Simulation summary

compound, space group, method, result
TlVAsI6, P312, r²SCAN+U+rVV10, effective mass of conduction electrons within the a–b plane 0.93 m0; m_e* along c 0.58 m0
Na2NdBiS4, P2/m, r²SCAN, effective mass of electrons along the crystallographic b axis 0.20 m0; effective mass m_n* for electrons 14° away from the a axis 0.74 m0; m_e* (14° from c*) 0.98 m0
Ga3 O20 P6 Rb1, C222_1, r²SCAN, m_e* along c 0.55 m0; effective mass of electrons along the crystallographic b axis 0.56 m0; m_e*[100] 0.57 m0
O7 Rb4 Si2 Zn1, P-1, r²SCAN, conduction-band effective mass at 20° from [111] 0.49 m0; conduction-band effective mass at 13° from [1−11] 0.52 m0; conduction-band effective mass at 10° from [10−1] 0.59 m0
Cs1 H6 K1 O10 S1 Te1, P2_1/c, r²SCAN, electron effective mass along a direction 15° from [001] 0.97 m0; m_n* at 15° to the bc-plane normal 1.0 m0; effective mass of electrons along the crystallographic b axis 1.1 m0
Cr1 O3 V1, R3c, r²SCAN+U, effective mass of conduction electrons within the a–b plane 6.1 m0; m_e* along c 46 m0
Ag2CuMgF6, P21/c, r²SCAN, effective mass of electrons along the crystallographic b axis 8.4 m0; m_e*[100] 13 m0
GdGePO, R-3m, r²SCAN+rVV10, effective mass of conduction electrons within the a–b plane 0.32 m0; m_e* along c 1.4 m0
Mn2 O24 P6 Ti3 W1, R3, r²SCAN+U, m_e* along c 38 m0
IrAsP, P21/c, r²SCAN, electron effective mass perpendicular to the bc plane 0.83 m0; m_e* along c 1.4 m0; effective mass of electrons along the crystallographic b axis 1.4 m0
Au1 Bi1 Gd2 O6, P-1, r²SCAN, conduction-band effective mass at 19° from [01−1] 0.58 m0; conduction-band effective mass at 15° from [1−1−1] 0.91 m0; conduction-band effective mass at 29° from [101] 1.5 m0
Ce1 Na2 O4 Y1, P2/m, r²SCAN+U, effective mass of electrons along the crystallographic b axis 0.83 m0; m_e* along c 0.90 m0; electron effective mass perpendicular to the bc plane 1.2 m0